Simulation summary

- rhombohedral Li7PS2 [R-3, No. 148]: DFT-r2SCAN formation enthalpy -1.0 eV per atom
- rhombohedral ZrTa2C2 [R-3m, No. 166]: DFT-r2SCAN formation enthalpy -0.7 eV per atom
- cubic Ba3Zn3N4 [I-43m, No. 217]: DFT-r2SCAN formation enthalpy -0.2 eV per atom
- MgTa2N4 [Cmcm]: DFT-r2SCAN formation enthalpy -1.2 eV per atom
- PtSi3 [R-3m]: DFT-r2SCAN formation enthalpy -0.3 eV per atom
- triclinic Sr3YFeN4 [P-1, No. 2]: DFT-r2SCAN formation enthalpy -1.0 eV per atom
- orthorhombic LaGaO2 [Cmcm, No. 63], non-spin-polarized: DFT-r2SCAN formation enthalpy -2.7 eV per atom
- rhombohedral Mn2Ni2SiAs [R3m, No. 160]: DFT-r2SCAN formation enthalpy -0.4 eV per atom